Ga₄NP₂Sb (P3m1), -1% uniaxial strain along [1-100] / r²SCAN+rVV10 / D(E) averaged from about 0.2 eV below to about 0.2 eV above EF: 0.102 states/eV per atom
Lu4SnC2Bi (P-6m2) / r2SCAN / volume: 20.7 Å3/atom
Mo₂Cr₃Fe (R3̄m), +1.5% uniaxial strain along [11-20] / OFR2 / volume: 12.4 Å3/atom
Ti₂Rh₄SiGe (Cmmm), +1.5% biaxial strain in the (001) plane / HISS / volume: 13.8 Å3/atom
Pt₃PdSi₂ (Cm) / PBEsol (remark: without LO-TO splitting) / highest phonon wavenumber at q = 0 (without LO–TO splitting): 369 cm^-1
TaCo2Al (Fm-3m), -1.5% biaxial strain in the (001) plane / PBEsol / softest optical mode frequency at q = 0 (negative if unstable): 199.1 cm^-1
GdFClI (R3m) / rVV10 (remark: doubtful) / harmonic average of the effective mass of holes over crystal directions: 0.674 m_0
WAu₅ (Cmmm) / r2SCAN / volume: 17.2 Å3/atom
GePtO₄ (Cmmm) / MACE-MPA-0 (machine-learned potential) (remark: without LO-TO splitting) / highest phonon wavenumber at q = 0 (without LO–TO splitting): 682 cm^-1
Ir₅Co₃ (P4/mmm) / PBEsol+SOC / D(E) averaged from about 0.2 eV below to about 0.2 eV above EF: 1.254 states/eV per atom / highest spin moment of any atom: 1.206 μB / largest single-atom μ_orb (magnitude): 0.073 μB
OsBiSb (Pmn2₁) / PBEsol (remark: doubtful: the gap is so narrow that the bands may be inverted) / harmonic average of the effective mass of holes over crystal directions: 0.388 m_0
SnGe3C2 (P3m1), at 5 GPa / M06-SX / D(E) averaged from about 0.2 eV below to about 0.2 eV above EF: 0.106 states/eV per atom
MgSn2BiAs (Cmc21) / MACE-MPA-0 (machine-learned potential) / frequency of the highest optical mode at Γ in the computed cell: 208.9 cm^-1
ZnGa2ZrN4 (I-4) / r²SCAN+D3(BJ) / effective mass of electrons: 0.40 m_0
Ca2AuAl7 (P4mm) / PBEsol / calculated electronic band gap: 0.00 eV
La4Pt4IBr3 (Cm) / r²SCAN+D3(BJ) (remark: doubtful) / harmonic average of the effective mass of holes over crystal directions: 1.945 m_0
RuPt (P4/mmm) / HISS / softest optical mode frequency at q = 0 (negative if unstable): 170.3 cm^-1
Ta₃MoSi₂C₂ (P3m1) / PBEsol / electron-phonon resistivity at 300 K: 27.2 uOhm cm
Po3TeCl4 (Cm) / LDA (remark: doubtful: it relaxed to a cell whose proportions differ from the given one's by over 8%) / bulk modulus B0: 21 GPa
SrMgAuGa (R3m) / rVV10 / ΔHf: -0.42 eV per atom
PbCd3TeSSe2 (Cm) / PBEsol / average electronic part of the relative permittivity: 8.636 / directionally averaged long-wavelength refractive index: 2.939
RhPd₅ (P4/mmm), -1% biaxial strain in the (100) plane / rev-vdW-DF2 / D(E) averaged from about 0.2 eV below to about 0.2 eV above EF: 2.041 states/eV per atom / E(ε) − E(0): 2.603 meV per atom / mean in-plane stress σ∥ (positive = tensile): -2.829 GPa
Cs₄KCuO₂Te (P4/mmm) / LDA / calculated direct band gap: 0.591 eV
HfNbF₆ (Fm3̄m) / LDA (remark: doubtful: a missing or small moment may come from starting with too little spin, or none) / ΔHf: -3.19 eV per atom